{"formula": "K2NaLaF6", "sg": "P4/mcc", "xc": "DFT-HSE06", "energy relative to the I4/m order [meV/atom]": 54.74}